DFT results

Ag impurity at the coincidence-matched Cu(111)/Ta(110) (bcc) heterointerface, lowest-energy site, 1 solute atom per 0.78 nm², 14:10 coincidence of surface unit cells, 10.2° in-plane rotation, Ta strained by 3.1% and -2.7% / r2SCAN (remark: an idealized interface, with no sites tried inside the Ta) / distance between the silver solute and its closest copper neighbor 2.56 Å / net Bader charge of the Ag solute -0.18 e / Voronoi volume VV of solute Ag 12.8 Å^3